| formula | space group | method | remark | result |
|---|---|---|---|---|
| Sr2Nb2O7 | Fd-3m | r²SCAN | - | magnetization M 0.0 μB/atom |
| Y2Al25N27 | F222 | r²SCAN | - | incompressibility 198 GPa |
| Bi31TcAs16S32 | Pm | r2SCAN+rVV10 | the magnetic order is undecided | magnetization M 0.0 μB/atom |
| AgSbTeO6 | P312 | r²SCAN | - | density 6.06 g/cm3; formation energy with respect to competing phases -23 meV atom⁻¹; cohesive energy (E_coh) 3.82 eV atom⁻¹ |